Simulation summary

compound, symmetry, theory, result
MgSr3Te4, P4/mmm, r²SCAN+rVV10, density 4.78 g/cc; E_compound − E_competing phases 78 meV per atom; cohesive energy of the solid 3.92 eV per atom
lutetium orthoaluminate, Pnma, "derived from HSE06, and from the study of self-trapping (r²SCAN, with the carrier's self-interaction removed), with any spin-orbit correction", calculated band gap (including any spin-orbit correction) minus the self-trapped hole level depth 6.50 eV